Computed values

crystal; case; method; net Bader charge of Sc [e]; Sc magnetic moment (Hirshfeld) [μB]; spin moment of the whole cell (N↑ − N↓) [μB]; shortest scandium–tellurium distance [Å]
one Sc atom on free-standing monolayer 1H-MoTe2 with O in place of one Te of the upper face; where it lands from below; r2SCAN+rVV10; 1.15; 1.20; 1; 2.78